compound	space group	theory	auxiliary-field quantum Monte Carlo correction to the cohesive energy [eV per atom]
BaAl₂Te₄	P4/nbm	AFQMC on cohesion (against r2SCAN)	0.04
Sb₂O₅ (antimony pentoxide)	C2/c	AFQMC on cohesion (against r2SCAN+rVV10)	-0.20